Simulation summary

Crystal, Symmetry, Functional, V/N [Å^3/atom]
ZrCo3Al2, "P4/mmm, tetragonal", MACE-MPA-0 (machine-learned potential), 13